Computed values

compound & system & functional & remark & lower bound on log10 of the oxidized Mo:HfO2 uptake-rate ratio at 250 °C & lower bound on log10 of the oxidized Mo:HfO2 uptake-rate ratio at 400 °C & lower bound on log10 of the oxidized Mo:HfO2 uptake-rate ratio at 550 °C & upper bound on log10(r_ox-Mo/r_HfO2) at 250 °C & upper bound on log10(r_ox-Mo/r_HfO2) at 400 °C & upper bound on log10(r_ox-Mo/r_HfO2) at 550 °C \\
\hline
a-MoO3 (4.1 OH/nm², model of Mo native oxide) vs. a-HfO2 (6.7 OH/nm²) & initial uptake of MoO2Cl2 with no inhibitor, partial pressure of the precursor: 10 Pa & transition-state theory on rev-vdW-DF2//r²SCAN+rVV10 (no better than guessing on published processes) & this method missed its lab check on sticking probabilities; first steps on ideal surfaces, not a film's selectivity; one patch of a glass that a learned potential made; the limits are for a further step that takes 1 s or no time; this approach missed its lab check on selectivity; uptake on oxidised Mo is rough & -7.1 & -6.4 & -5.6 & -2.2 & -2.6 & -2.5 \\